Crystal & Functional & Shortest adsorbate-to-substrate N–Ir bond distance [Å] & Shortest adsorbate-to-substrate Si–Ir bond distance [Å] & Internal N-Si bond length of the adsorbate [Å] \\
\hline
SiN on the (211) surface of iridium & rev-vdW-DF2 & 1.99 & 2.38 & 1.78 \\